ZnMgSrBaSi2 (Pmm2), superlattice, 1/1 stacking by DFT-PBEsol (remark: doubtful) -> refractive index at 589 nm 4.255
RhMn3Ti2Zr2 (P4mm), superlattice, 2/2 stacking by DFT-r2SCAN (remark: doubtful: two programs disagree under PBEsol) -> refractive index at 589 nm 2.685, extinction coefficient at 589 nm 2.936
PdTa2 (P4/nmm) by DFT-PBEsol (remark: doubtful: two programs disagree under PBEsol) -> refractive index at 589 nm 3.750, extinction coefficient at 193 nm 2.777
Mn2NbHf (P4/mmm) by DFT-r2SCAN (remark: doubtful: two programs disagree under PBEsol) -> refractive index at 589 nm 4.827, extinction coefficient at 589 nm 3.109, extinction coefficient at 193 nm 2.860
WTi (Pm-3m) by DFT-PBEsol (remark: doubtful: two programs disagree under PBEsol) -> refractive index at 589 nm 2.892
Y2BiO2 (I4/mmm) by LAK (remark: doubtful) -> refractive index at 589 nm 1.183, extinction coefficient at 589 nm 0.221